First-principles data

According to DFT-HSE06, a neutral Ta-on-Na antisite in NaSr3TaO6 (space group R-3c) (44-atom cell) has a calculated widest gap near the Fermi level of 3.177 eV, a calculated gap between filled and empty levels of 1.433 eV, a net spin moment of the cell of 2 μB and a largest spin moment on one atom of 0.797 μB.